Simulation summary

UCrKO6 in No. 14 | hybrid DFT (HSE06) | computed lowest direct bandgap: 3.50 eV | computed SOC-corrected band gap: 3.34 eV
TlNaSiO4 in No. 62 | hybrid DFT (HSE06) | computed lowest direct bandgap: 2.96 eV | computed SOC-corrected band gap: 2.90 eV | computed direct gap Eg,dir with spin-orbit coupling included: 2.96 eV
ZrPm3Li3Se8 in No. 166 | hybrid DFT (HSE06) (remark: 4f levels left out) | computed lowest direct bandgap: 1.76 eV
Rb2NaUF8 in I-4m2 | hybrid DFT (HSE06) | computed lowest direct bandgap: 3.40 eV